First-principles data

## bare monoclinic-phase ZrO2 (-111) substrate, C atom (bonded to O and 2 C) of intact adsorbed hexafluoroacetylacetone (enol), coverage 0.75 per nm²
r²SCAN ΔSCF on r²SCAN+rVV10 geometries results
remark: its lab check passed, but had no case like this; at best metastable, as a reacted form is lower
C 1s BE (vs. E_vac of the adsorbate-free surface, one-point calibration to experiment): 291.91 eV

## Pd3LaS4 [Pm-3n, no. 223], r2SCAN structure
r²SCAN + spin-orbit coupling + Boltzmann transport with a constant mean free path results
remark: the same calculation in r2SCAN missed its lab check; the mean Hall coefficient's sign depends on the scattering that is assumed
low-field ordinary Hall constant at 295 K (positive if hole-like): 2.92 ×10⁻¹⁰ m³/C

## initially bare Ru(0001), after adsorbing 1.3 O per nm², 0.76 nm² cell
r²SCAN+rVV10 results
mean Bader charge before modification of surface Ru bonded to 1 O of the added atoms: -0.06 e
post-modification mean Bader charge of surface Ru bound to 1 added O: 0.23 e
mean d(Ru–Ru) of intact back bonds, pre-modification, surface Ru receiving 1 added O: 2.656 angstrom
mean d(Ru–Ru) of intact back bonds, post-modification, surface Ru with 1 added O: 2.700 angstrom

## gas-phase reaction AlH2(NEt2) → AlH3 + EtN=CHMe
transition-state theory on r²SCAN-D4//PBE0-D3(BJ) results
remark: not checked against measurements; the saddle lies below the separated products
log10 of the high-pressure-limit rate constant in s⁻¹ at 200 °C: -0.3
log10 of the high-pressure-limit rate constant in s⁻¹ at 300 °C: 2.3
log10 of the high-pressure-limit rate constant in s⁻¹ at 400 °C: 4.0